Computed values

a-HfO₂ with an OH site density of 6.7 sites/nm², reaction O-[C4H12NSi]* + HfCp(OMe)3 → O-Hf(C5H5)(OMe)2* + [C4H12NSi]OMe (HfCp(OMe)3 = (cyclopentadienyl)trimethoxohafnium) at a full inhibitor layer of bis(dimethylamino)dimethylsilane (bound by SiMe2(NMe2)2 + H* → SiC4H12N* + C2H7N; 1.7 per nm²), less one molecule per cell,, lateral cell area: 1.19 nm² / ωB97M-V//r2SCAN+rVV10 (remark: not checked against measurements; one patch of a glass that a learned potential made) / ETS − E(separated reactants) -0.36 eV / activation energy from the adsorbed state 1.87 eV / adsorbed-product state energy with respect to the isolated reactants -0.56 eV / overall reaction energy, separated reactants to separated products 0.57 eV
SiOCH model surface of methylated a-SiO₂ (2.8 Si-CH₃/nm², 1.4 OH/nm²), reaction [C4H12NSi]* + CoCp(CO)2 → [C4H12NSi]Co(C5H5)(CO)* + CO (CoCp(CO)2 = dicarbonyl(cyclopentadienyl)cobalt) at a full inhibitor layer of bis(dimethylamino)dimethylsilane (bound by SiMe2(NMe2)2 + H* → SiC4H12N* + C2H7N; 0.7 per nm²), lateral cell area: 1.45 nm² / HSE06-D3(BJ)//r2SCAN+rVV10 (remark: not checked against measurements; its electronic state is in doubt; one patch of a glass that a learned potential made; the slab may have a lower form) / ETS − E(separated reactants) 1.09 eV / activation energy from the adsorbed state 1.70 eV
hydroxylated ZrO₂(-111) in the monoclinic phase, with 4.5 bridging OH/nm², reaction O-H* + MoO2Cl2 → O-MoO2Cl* + HCl at a full inhibitor layer of butanethiol (bound by BuSH + OH* → C4H9S* + H2O; 3.0 per nm²), less one molecule per cell,, lateral cell area: 1.33 nm² / r2SCAN+rVV10 (remark: not checked against measurements; from a constrained structure, not a true saddle; the products lie above the transition state) / ETS − E(separated reactants) -1.01 eV / ΔE‡ shift of the TS level by the inhibitor (inhibited − uninhibited, best site on each) 1.17 eV
adsorbate-free amorphous Al₂O₃, reaction MoCl5 → MoCl4* + Cl* at a full inhibitor layer of (dimethylamino)trimethylsilane (bound by SiMe3(NMe2) → SiC4H12N* + CH3*; 0.9 per nm²), lateral cell area: 1.11 nm² / r2SCAN+rVV10 (remark: not checked against measurements; an unconfirmed saddle; one patch of a glass that a learned potential made) / ETS − E(separated reactants) -0.98 eV / activation energy from the adsorbed state 0.41 eV
AlN(0001), with NH2 on three in four of the top Al atoms and NH3 on the rest, reaction N-H* + MoO2Cl2 → N-MoOCl2(OH)*, 1.00 nm² cell / ωB97M-V//r2SCAN+rVV10 (remark: r2SCAN+rVV10 missed its lab check on barriers; a higher saddle may lie on the way; other bonds change too; the polar slab has an unscreened field) / ETS − E(separated reactants) -0.14 eV
bare Ru(0001) surface, reaction HfCl4 → HfCl3* + Cl* at a full inhibitor layer of methanethiol (bound by MeSH → CH3S* + ½ H2; 6.3 per nm²), lateral cell area: 1.57 nm² / rev-vdW-DF2//r2SCAN+rVV10 (remark: not checked against measurements; an unconfirmed saddle) / ETS − E(separated reactants) -0.14 eV / activation energy from the adsorbed state 0.61 eV / ΔE‡ shift of the TS level by the inhibitor (inhibited − uninhibited, best site on each) 2.18 eV
bare Cu(111) surface, reaction [C5H4N]* + Ru(EtCp)2 → EtCp* + [C5H4N]Ru(EtCp)* (Ru(EtCp)2 = bis(ethylcyclopentadienyl)ruthenium) at a full inhibitor layer of pyridine (bound by pyridine → C5H4N* + ½ H2; 4.7 per nm²), less one molecule per cell,, lateral cell area: 1.48 nm² / rev-vdW-DF2//r2SCAN+rVV10 (remark: not checked against measurements; from a constrained structure, not a true saddle) / ETS − E(separated reactants) 4.20 eV / activation energy from the adsorbed state 4.99 eV
a-Ta₂O₅ with an OH site density of 4.7 sites/nm², reaction [C4H9S]* + MoO2Cl2 → Cl* + [C4H9S]MoO2Cl at a full inhibitor layer of butanethiol (bound by BuSH + OH* → C4H9S* + H2O; 3.1 per nm²), lateral cell area: 1.27 nm² / rev-vdW-DF2//r2SCAN+rVV10 (remark: not checked against measurements; an unconfirmed saddle; one patch of a glass that a learned potential made; the slab has a lower form) / ETS − E(separated reactants) -0.30 eV / activation energy from the adsorbed state 0.44 eV
β-Si3N4(0001) with 6.0 NH2 and 6.0 NH per nm², etch step (*N)2SiF2 + HF(g) + iPrOH(g) → (*N)SiF3 + *NH + CH3(CH(CH3)(OH))(g) (HF breaking the Si-N back bond, with iPrOH as the proton's relay; once the site has reacted with 1 HF; the site also has a dative bond to *NH2), 1.50 nm² cell / HSE06-D3(BJ)//r2SCAN+rVV10 (remark: r2SCAN+rVV10 missed its lab check on barriers; a lower path may exist) / relative TS energy (separated reactants = 0) -0.09 eV / ΔE‡_rev (adsorbed products → TS) 0.96 eV
TiN(111) capped by 1 ML O in the next-layer N positions, with one in three O bearing H, reaction O-H* + MoOCl4 → O-MoCl4(OH)*, lateral cell area: 0.93 nm² / optB88-vdW//r2SCAN+rVV10 (remark: r2SCAN+rVV10 missed its lab check on barriers) / ETS − E(separated reactants) -1.31 eV
bare W(110), reaction [C5H7O2]* + Ta(NMe2)5 → NMe2* + [C5H7O2]Ta(NMe2)4* (Ta(NMe2)5 = pentakis(dimethylamido)tantalum) at a full inhibitor layer of acetylacetone (enol) (bound by Hacac → C5H7O2* + ½ H2; 2.7 per nm²), 1.48 nm² cell / r2SCAN+rVV10 (remark: not checked against measurements; from a constrained structure, not a true saddle) / ETS − E(separated reactants) 4.73 eV / activation energy from the adsorbed state 5.56 eV
amorphous SiO2 with one OH group to six Si (modelled as Si36O75H6), reaction Si-OH + H2 → Si-H + H2O of one molecule with one Si-OH bond, at one 1.62 Å bond picked for a low transition state, with the attacked Si bonded to 4 O, and the leaving O to 1 H and 1 Si at an angle of 114° to the bond / PBE0-D3(BJ) on r2SCAN+rVV10 geometries (remark: barely checked against measurements; the glass is a bond-switching model; probably about 0.2 eV too low, to judge by coupled cluster on molecules; the highest of 2 saddles) / ΔE‡ (relative to the separated gas molecule and glass) 2.15 eV / reaction barrier measured from the molecule's most stable state beside the bond 2.29 eV
native-oxide model for ruthenium consisting of a disordered RuO₂ layer on Ru(0001) with 3.8 OH per square nanometre, reaction O-H* + SiMe2(NMe2)2 → O-SiMe2(NMe2)* + HNMe2 (SiMe2(NMe2)2 = bis(dimethylamino)dimethylsilane), lateral cell area: 1.57 nm² / rev-vdW-DF2//r2SCAN+rVV10 (remark: r2SCAN+rVV10 missed its lab check on barriers; a higher saddle may lie on the way; its electronic state is in doubt; one patch of a glass that a learned potential made) / ETS − E(separated reactants) -0.72 eV